First-principles data

Crystal & System & Functional & Remark & Result \\
\hline
near-interface hydrogen interstitial in HfO$_2$/SiO$_2$/strained Si$_{0.75}$Ge$_{0.25}$(001) (lattice-matched in plane to Si) & 1.6 Å into the amorphous SiO2 from interface 1, the upper (001) face of Si0.75Ge0.25 against SiO2, bonded to 1 O at charge +1, bonded to 1 Si at charge -1 & HISS & one site in one model; one charge is only metastable; a lower state of another sort isn't counted; the same calculation in HSE06 missed its lab check & defect transition level (0/-1) above E$_V$ of Si$_{0.75}$Ge$_{0.25}$ -1.18 eV \\
interstitial hydrogen near the SiO$_2$-on-Si$_{0.75}$Ge$_{0.25}$(110) interface, Si$_{0.75}$Ge$_{0.25}$ strained to Si & 8.5 Å into the Si$_{0.75}$Ge$_{0.25}$ from interface 2, 2 Si neighbours at charge +1, 1 Si at charge -1 & TASK & one site in one model; a metastable level in HSE06; the same calculation in HSE06 missed its lab check & defect transition level (+1/0) above E$_V$ of Si$_{0.75}$Ge$_{0.25}$ 0.58 eV; defect transition level (0/-1) above E$_V$ of Si$_{0.75}$Ge$_{0.25}$ 0.08 eV \\